First-principles data

With SCAN, we obtain for a 2D form of platinum disulfide (remark: without LO-TO splitting) a top optical phonon of 345 cm⁻¹.

With GGA-PBEsol, we obtain for tetragonal In2SbAlN4 (I-4) (remark: doubtful: the cell is unstable against strain in DFT) an elastic constant C11 of 175.3 GPa, an elastic constant C12 of 112.5 GPa, an elastic constant C13 of 114.4 GPa, an elastic constant C33 of 176.4 GPa and an elastic constant C44 of -464.4 GPa.

Calculations on CaF2-type cobalt disilicide (ε_[111] = -1%, uniaxial) with GGA-PBEsol yield a lowest optical phonon at the zone centre (negative if imaginary) of 342.0 cm⁻¹.

Calculations on orthorhombic ordered TiNiGe0.5Si0.5 (Pmn21) with DFT-LDA yield a lattice constant a of 3.634 Å, a lattice constant b of 6.096 Å, a lattice constant c of 6.952 Å, a density of 6.767 g/cm³ and a mean distance to the nearest neighbour of 2.376 Å.

Calculations on monoclinic EuTb2Cr2O7 (C2/m) with PBE+U yield a lattice constant a of 5.606 Å, a lattice constant b of 19.37 Å, a lattice constant c of 5.511 Å and a β of the conventional cell of 90.20 °.

Calculations on monoclinic In2GeSnO7 (Cm) with GGA-PBEsol yield a mean distance from the Sn site to its 4 nearest neighbours of 1.972 Å.

With GGA-PBE, we obtain for cubic ordered Ba0.5Sr0.5TiO3 (Fm-3m) a volume of 13 Å³ per atom.

With GFN1-xTB (tight binding), we obtain for a 2D form of W3S4Se2 (uniaxial Δa/a_0 = -3%, with a the shortest lattice vector) a calculated band gap of 2.3 eV.